[PBE+D3] cubic dinitrogen tetroxide (NO₂): magnetic moment per atom = 0.00 μB/atom
[r²SCAN+U] cubic NiMg₃O₄ (space group Pm-3m): magnetic moment per atom = 0.00 μB/atom
[DFT-PBEsol] cubic Zn₂PdCo (space group Fm-3m) (remark: the magnetic order is undecided): magnetic moment per atom = 0.03 μB/atom
[DFT (r2SCAN)] monoclinic BeSiN₂ (space group Cc): magnetic moment per atom = 0.00 μB/atom
[r²SCAN+rVV10] RuTcI4Cl2 (space group C2/m): magnetic moment per atom = 0.00 μB/atom
[r²SCAN+rVV10] orthorhombic PdCs₂Se₄ (space group Cmcm): magnetic moment per atom = 0.00 μB/atom
[r²SCAN+D4] I-AuBr: magnetic moment per atom = 0.00 μB/atom
[DFT (r2SCAN)] Li2IrCuZn2 (space group P-3m1): magnetic moment per atom = 0.00 μB/atom
[r²SCAN+U] tavorite LiFePO₅H: magnetic moment per atom = 0.00 μB/atom
[r²SCAN+U] KV3O6 (space group P1) (remark: the magnetic order is undecided): magnetic moment per atom = 0.40 μB/atom
[DFT-PBE] DyPtCuGe2 (space group I-4m2) (remark: 4f moments left out): magnetic moment per atom = 0.00 μB/atom
[DFT-PBE] Ba2AsBr (space group R-3m): magnetic moment per atom = 0.00 μB/atom